Computed values

formula; symmetry; system; method; remark; result
t-zirconium oxide; -; titanium-on-zirconium substitution; DD-RSH-CAM; this charge state isn't settled; "dNN(Ti–O) at q = +2 1.83 angstrom; displacement of Ti from the lattice site in charge state +2 0.43 angstrom; dNN(Ti–O) at q = 0 1.86 angstrom; displacement of Ti from the lattice site in charge state 0 0.00 angstrom; dNN(Ti–O) at q = -1 2.01 angstrom; displacement of Ti from the lattice site in charge state -1 0.00 angstrom"
B-niobia; -; titanium interstitial; DD-RSH-CAM; this charge state isn't settled; "dNN(Ti–O) at q = +4 1.83 angstrom; dNN(Ti–O) at q = +3 1.93 angstrom; dNN(Ti–O) at q = +2 1.94 angstrom"
trigonal yttrium oxyfluoride; -; titanium interstitial; DD-RSH-CAM; -; "dNN(Ti–O) at q = +4 1.80 angstrom; dNN(Ti–O) at q = +3 2.00 angstrom; dNN(Ti–O) at q = +2 2.17 angstrom; dNN(Ti–F) at q = +1 2.22 angstrom; dNN(Ti–O) at q = 0 2.29 angstrom"
cubic yttrium(III) oxide; -; titanium-on-yttrium substitution, Wyckoff 8a site, 6-fold coordinated by O, mean neighbour distance 2.28 Å; DD-RSH-CAM; this charge state isn't settled; "dNN(Ti–O) at q = -3 2.05 angstrom; displacement of Ti from the lattice site in charge state -3 0.03 angstrom"
orthorhombic ordered Hf₀.₅Zr₀.₅O₂; Cmmm, #65; titanium-on-zirconium substitution; r²SCAN; -; "dNN(Ti–O) at q = +1 1.87 angstrom; displacement of Ti from the lattice site in charge state +1 0.20 angstrom; dNN(Ti–O) at q = -2 2.14 angstrom; displacement of Ti from the lattice site in charge state -2 0.01 angstrom"
hexagonal La2O3; P-3m1; Ti on La's site; r²SCAN; this charge state isn't settled; "dNN(Ti–O) at q = -1 1.94 angstrom; displacement of Ti from the lattice site in charge state -1 0.91 angstrom"
Dy2O3; Ia-3; Ti on Dy's site, on the 8a site with 6 O neighbours at a mean 2.28 Å; DD-RSH-CAM; -; "dNN(Ti–O) at q = +1 1.98 angstrom; displacement of Ti from the lattice site in charge state +1 0.02 angstrom; dNN(Ti–O) at q = 0 2.11 angstrom; displacement of Ti from the lattice site in charge state 0 0.00 angstrom; dNN(Ti–O) at q = -1 2.26 angstrom; displacement of Ti from the lattice site in charge state -1 0.00 angstrom"
B-tantalum(V) oxide; -; titanium-on-tantalum substitution; r²SCAN; -; "dNN(Ti–O) at q = -2 1.85 angstrom; displacement of Ti from the lattice site in charge state -2 0.02 angstrom"
rhombohedral ZnInGaO₄ (indium gallium zinc oxide); R3m, #160; titanium interstitial; HSE06; "the guest may have taken a host atom's site; this charge state isn't settled"; "dNN(Ti–O) at q = +4 1.80 angstrom; dNN(Ti–O) at q = +3 1.84 angstrom"
cubic Cu₂O (dicopper oxide); Pn-3m, #224; titanium interstitial; DD-RSH-CAM; this charge state isn't settled; dNN(Ti–O) at q = +3 1.97 angstrom